DFT results

1. Rb3Cu3P2 (R-3m): HSE06 calculated least direct gap 2.10 eV
2. La2CoGeSb (P4/nmm, #129): r2SCAN volume 27.6 Å³ per atom
3. Y2AlSi2 (Immm, #71): r2SCAN spin polarisation of the current, negative for the minority spin 0.0 %
4. SmDy2O4I (Cmcm, #63): PBE (remark: 4f moments left out) magnetic moment 0.00 μB per atom
5. full-Heusler Co2FeAl: r2SCAN calculated band gap 0.00 eV
6. GdTiSi (P4/nmm, #129): r2SCAN+rVV10 magnetic moment 0.00 μB per atom
7. LiMo3Se3 (P-3, #147): r2SCAN formation energy -0.70 eV per atom
8. Tl2GeF6 (P-3m1, #164): PBE0 calculated least direct gap 7.00 eV, density 6.43 g/cm³, energy above competing phases 5 meV/atom